r²SCAN with HSE06 band edges run on cubic ordered Ga₀.₂₅Al₀.₇₅As (P4̄3m, No. 215), substitutional silicon on the gallium site finished: (0/+1) defect level above the top of the valence band = 1.88 eV, (0/+1) defect level below the bottom of the conduction band = 0.02 eV
r²SCAN run on hexagonal lanthana (P3̄m1, No. 164), interstitial hydrogen atom next to substitutional nitrogen on the oxygen site (remark: N_O–H_i(+5) may not be converged; the host may rearrange around N_O–H_i(+2)) finished: (+2/+5) defect level above the top of the valence band = 0.73 eV
r²SCAN with HSE06 band edges run on orthorhombic dithorium oxide phosphate (Th₂O(PO₄)₂) (Cmce, No. 64), oxygen vacancy, position 4a, x/a = 0, y/b = 0, z/c = 0 finished: (+1/+2) defect level above the top of the valence band = 3.54 eV, (+1/+2) defect level below the bottom of the conduction band = 3.41 eV, (0/+1) defect level above the top of the valence band = 5.39 eV, (0/+1) defect level below the bottom of the conduction band = 1.56 eV, (-1/0) defect level above the top of the valence band = 6.27 eV, (-1/0) defect level below the bottom of the conduction band = 0.68 eV
HSE run on orthorhombic ZnMg₂Se₂S (Cmc2₁, No. 36), substitutional erbium on the zinc site (remark: further charges may be stable; 4f levels left out) finished: (0/+1) defect level above the top of the valence band = 3.48 eV, (0/+1) defect level below the bottom of the conduction band = 0.05 eV